Q: What does HSE06 give for K2ZnSn (Cmcm)?
A: The calculated E_g^dir is 0.96 eV, the calculated energy gap including spin-orbit interaction is 0.60 eV and the calculated E_g^dir (with SOC) is 0.96 eV.

Task: estimate the HSE06 result for Ag4Bi2O5 (Pnna).
Answer: calculated E_g^dir 2.91 eV, calculated energy gap including spin-orbit interaction 2.75 eV and calculated E_g^dir (with SOC) 2.77 eV

Q: What does HSE06 give for Pb2UF8 (I4/mmm)?
A: The calculated E_g^dir is 3.26 eV.

Q: What does HSE06 give for Sr2TiSnO6 (C2/m)?
A: The calculated E_g^dir is 4.69 eV, the calculated energy gap including spin-orbit interaction is 4.69 eV and the calculated E_g^dir (with SOC) is 4.69 eV.

Task: estimate the HSE06 result for KLiBaF4 (Cmcm).
Answer: calculated E_g^dir 8.87 eV and calculated energy gap including spin-orbit interaction 8.87 eV

Task: estimate the HSE06 result for Rb5Te3 (I4/m).
Answer: calculated E_g^dir 1.18 eV, calculated energy gap including spin-orbit interaction 0.92 eV and calculated E_g^dir (with SOC) 1.05 eV

Q: What does HSE06 give for CsLuMgSe3 (Cmcm)?
A: The calculated E_g^dir is 3.42 eV, the calculated energy gap including spin-orbit interaction is 3.21 eV and the calculated E_g^dir (with SOC) is 3.30 eV.

Q: What does HSE06 give for chromium thiochloride (R3m)?
A: The calculated E_g^dir is 3.26 eV.

Task: estimate the HSE06 result for InAsS4 (I-4).
Answer: calculated E_g^dir 3.31 eV and calculated energy gap including spin-orbit interaction 2.93 eV

Q: What does HSE06 give for CaP (P-6m2)?
A: The calculated E_g^dir is 1.76 eV and the calculated energy gap including spin-orbit interaction is 0.93 eV.

Q: What does HSE06 give for Sm4Si2O7S3 (I41/amd) (remark: 4f levels left out)?
A: The calculated E_g^dir is 3.60 eV.

Task: estimate the HSE06 result for K2CeAlSi4O12 (C2/c).
Answer: calculated E_g^dir 3.57 eV

Task: estimate the r2SCAN+U result for BaMnV2O8 (P-3).
Answer: calculated E_g^dir 2.65 eV

Q: What does HSE06 give for SrZn2F6 (C2/m)?
A: The calculated E_g^dir is 7.28 eV and the calculated energy gap including spin-orbit interaction is 6.93 eV.

Task: estimate the HSE06 result for K2Li4SbP (Pmm2).
Answer: calculated E_g^dir 1.33 eV, calculated energy gap including spin-orbit interaction 1.31 eV and calculated E_g^dir (with SOC) 1.31 eV

Task: estimate the HSE06 result for CsMo2O3(PO4)2 (P21/c).
Answer: calculated E_g^dir 2.49 eV

Task: estimate the HSE06 result for C20H14Br2O2 (P-1).
Answer: calculated E_g^dir 3.89 eV and calculated energy gap including spin-orbit interaction 3.88 eV

Task: estimate the HSE06 result for TiVO4 (P21/c).
Answer: calculated E_g^dir 2.39 eV

Task: estimate the HSE06 result for zinc monoselenide.
Answer: calculated E_g^dir 2.42 eV, calculated energy gap including spin-orbit interaction 2.28 eV and calculated E_g^dir (with SOC) 2.28 eV
Measurements on it find a band gap of 2.7 eV (bulk).

Q: What does r2SCAN+U give for Mn3Cr3W2O16 (P1)?
A: The calculated E_g^dir is 0.80 eV and the calculated energy gap including spin-orbit interaction is 0.75 eV.

Q: What does HSE06 give for tantalum(IV) telluride (Fmm2)?
A: The calculated E_g^dir is 0.28 eV.

Task: estimate the HSE06 result for gold(II) fluoride (Cmce).
Answer: calculated E_g^dir 2.50 eV and calculated energy gap including spin-orbit interaction 2.10 eV

Task: estimate the HSE06 result for C12H10BiBr3N2 (P-1).
Answer: calculated E_g^dir 3.08 eV, calculated energy gap including spin-orbit interaction 2.91 eV and calculated E_g^dir (with SOC) 2.99 eV

Task: estimate the HSE06 result for Rb3Pm2HoSe6 (C2/m) (remark: 4f levels left out).
Answer: calculated E_g^dir 3.13 eV